Computed values

* low-density amorphous InGaZnO4 (5.53 g/cm³), O atom (bonded to 2 Ga and 1 Zn at 1.83 to 1.93 Å), melt-quench model no. 1, without defects: DFT (r2SCAN) (remark: such values missed their lab check; a learned potential made the glass) ¹⁷O quadrupolar coupling constant C_Q 5.57 MHz, asymmetry ηQ of the quadrupole coupling tensor 0.69